Crystal & Space group & System & observed & Theory & Remark & Result \\
\hline
BaIrRhO6 (barium iridium rhodium oxide) & P312 & Rh_i^0 center, 27-atom simulation cell, with respect to the elemental phases & - & vdW-DF3-opt1 & doubtful: it includes the strain energy of another functional's geometry & E_form -0.67 eV \\
Cr3Si4 (chromium silicide) & I4/mmm & Al_Si center (next to 6 Cr and 4 Si), 1 out of 20 & - & MS-PBEl & - & density of states within about 0.4 eV of the Fermi energy 0.345 states/eV per atom \\
CuInSnSe4 (copper indium tin selenide) & I-4 & - & CuInSnSe4 (tetragonal): density = 5.7 g/cm³ (experimental) & HSE06 & - & ρ_calc 5.398 g/cm³; mean nearest-neighbour distance 2.501 Å; unit cell dimension a 5.715 Å; unit-cell parameter c 11.55 Å; average bond length from Se to its 3 closest atoms 2.542 Å \\
BiY3C6N12 & R3 & - & - & PBEsol & doubtful & conduction-band effective mass 1.48 m_e \\
Ni2PbPtO6 (nickel lead platinum oxide) & R3 & - & - & PBEsol & - & unit cell dimension a 5.233 Å; unit-cell parameter c 13.91 Å \\
TaCu2 & P6/mmm & - & - & HSE06 & doubtful: it includes the strain energy of another functional's geometry & formation enthalpy 0.09 eV atom⁻¹ \\
InAl5As5Sb & Pm & Se substituting for As (site 2 of 5), 1 in 20 & - & mBEEF & doubtful: it includes the strain energy of another functional's geometry & substitution energy 0.81 eV \\
intermetallic Ir2Rh7 & P-31m & (11-20) surface, thickness t = 4.6 Å & - & r2SCAN & - & E_vac − EF 5.08 eV \\
intermetallic SrAu5Ga & I-4m2 & (100) surface, thickness t = 7.1 Å & - & PET-OMat-S (machine-learned potential) & - & surface energy σ 0.65 J/m^2 \\
intermetallic WMn4Al & F-43m & - & - & PBEsol+DMFT & - & maximum PM-phase persistent d-shell moment 0.575 Bohr magnetons; largest equal-time local magnetic moment of any d shell 2.036 Bohr magnetons \\
Zr2O (zirconium oxide) & Pnnm & (001) surface, thickness t = 9.6 Å & - & HSE06 & doubtful: it includes the strain energy of another functional's geometry & surface energy σ 1.87 J/m^2 \\
Cd3HgZnS5 & R3m & (11-20) surface, 8.1 Å film & - & PBEsol+D3 & - & calculated direct band gap 1.694 eV \\
ZrMoSeTe3 & P3m1 & I substituting for Te (site 3 of 3), 1 in 12 & - & HSE06 & doubtful: it includes the strain energy of another functional's geometry & substitution energy -0.35 eV \\
intermetallic AlSn4 & Ccce & - & - & SevenNet-0 (machine-learned potential) & doubtful: it relaxed to a cell whose proportions differ from the given one's by over 8%; without LO-TO splitting & highest phonon wavenumber at q = 0 (without LO–TO splitting) 196 cm^-1 \\
Zn2CdSTe2 & I-4m2 & - & - & PBEsol & - & lowest zone-centre optic mode frequency (negative when imaginary) 37.25 cm^-1 \\
Y4ScSe4 & I4/m & (110) surface, 18.5 Å film & - & vdW-DF-cx & doubtful: it includes the strain energy of another functional's geometry & surface energy σ 0.98 J/m^2 \\
La5Si3O & Fmmm & - & - & r2SCAN & - & density of states within about 0.4 eV of the Fermi energy 0.785 states/eV per atom \\
SnPtGe (tin platinum germanide) & F-43m & - & - & r2SCAN & - & formation enthalpy -0.33 eV atom⁻¹ \\
Hf3GaN & Cmcm & neutral N vacancy, 30-atom cell, from the pure elements & - & r2SCAN & doubtful & E_form 4.64 eV \\
Sr4YSe5 (strontium yttrium selenide) & I4/m & - & - & PBEsol & - & density of states within about 0.4 eV of the Fermi energy 0.258 states/eV per atom \\
In5P2AsSb2 & Imm2 & (100) surface, thickness t = 6.5 Å & - & PBEsol & - & ionization potential (IP) 4.92 eV \\
intermetallic SrCa2Ga & P4/mmm & - & - & PBEsol & - & formation enthalpy -0.20 eV atom⁻¹ \\
Mg2GaAl2 & P2/m & (001) surface, 13.8 Å film & - & HSE06 & - & E_vac − EF 4.17 eV \\
CsMgBr3 (caesium magnesium bromide) & P63/mmc & V_Mg^0 center, 30-atom host supercell & - & r2SCAN & - & net μ_spin per cell 1.985 Bohr magnetons; largest atomic spin magnetic moment 0.204 Bohr magnetons \\